First-principles data

1. Pt8In in I4/mmm: GGA-PBEsol bulk elastic modulus 260 GPa
2. Al3CuY2 in #156: GGA-PBEsol bulk elastic modulus 79 GPa
3. AgCaF3 in #161: GGA-PBEsol bulk elastic modulus 61 GPa
4. Fe2RuZr3 in #123: r²SCAN (remark: doubtful) bulk elastic modulus 123 GPa